Computed values

At the r2SCAN level, Sr-site K (site 3 of 3) in delta-O₃SiSr (sublattice concentration 1/6) shows a substitutional energy of 5.1 eV.
At the r2SCAN level, AlNbNiRu(110) surface (F4̄3m) (4.3 Å thick film) shows a work function φ of 4.3 eV.
At the r2SCAN level, a sheet of ScInTe3 (Cmc21) (1 layer) shows a computed bandgap of 0.8 eV.
At the PBEsol level, Zr substituting for Nb (14-fold site) in Nb4W2Mo3 (P-3m1) (1 in 16) shows a substitutional energy of 0.4 eV.
According to PBEsol, a neutral Ge monovacancy in CuGeHfSi (P4/nmm) (32-atom simulation cell) has an average DOS within approximately ±0.4 eV of the Fermi level of 0.379 states/eV per atom.
At the LAK level, Br₂CsF₁₂Rb (R3̄m) (remark: doubtful: it includes the strain energy of another functional's geometry) shows a ΔH_f of -1.6 eV per atom.
At the HSE06 level, the (001) surface of Sc2InN3 (Pmmn) (9.6 Å film) shows a computed bandgap of 0.6 eV.
At the PBEsol level, Li substituting for V in scheelite-type YVO4 (I41/a) (1 in 8) (remark: doubtful) shows a computed largest gap near E_F of 1.796 eV. As measured, undoped YVO4 (I41/amd) has a band gap of 3.8 eV.
At the LDA level, BaSrTiSnO6 (F-43m) (remark: doubtful) shows an average electron effective mass of 3.10 m_0.
At the optB88-vdW level, AlZn (P4/nmm) (remark: doubtful) shows an average DOS within approximately ±0.2 eV of the Fermi level of 0.326 states/eV per atom and an average Fermi velocity of 10.97 10⁵ m/s.
At the HSE06 level, Hg-site Al (site 1 of 2) in Cd₃Hg₂S₇Zn₂ (Cm) (sublattice concentration 1/6) shows a computed largest gap near E_F of 1.369 eV and a computed energy separation between the highest filled and lowest empty states of 0.000 eV.
According to PET-OMat-S (machine-learned potential), IrTe₅(010) surface (C2/m) (8.1 Å thick film) has a surface energy of 0.5 J/m^2.
According to HSE06, ScZr2Zn5 (I4/mmm) (remark: doubtful: it includes the strain energy of another functional's geometry) has a ΔH_f of -0.3 eV per atom.
At the LDA level, BBaRh(101) surface (P4/nmm) (10.8 Å thick film) shows a computed bandgap of 0.0 eV.
At the HISS level, the (001) surface of TaRhP (Pnma) (14.3 Å film) shows a computed bandgap of 0.0 eV. Experimentally, bulk TaRhP (C37 (Co2Si type), Pnma) has a band gap of 0 eV (a metal, no gap).
At the r2SCAN level, a neutral Cu monovacancy (site 1 of 4) in Au₅Cu₇ (C2/m) (Cu-rich limit, 36-atom supercell) shows an E_f of 0.6 eV.